First-principles data

Task: estimate the r²SCAN, with the LDA for the positron, unrelaxed result for MgMoN2 (space group P63/mmc) (vacancy: N).
Answer: positron lifetime with N missing 122 ps

Q: What does r²SCAN, with the LDA for the positron, unrelaxed give for Ti4BeN2 (space group Cmcm) (vacancy: N)?
A: The positron lifetime with N missing is 133 ps.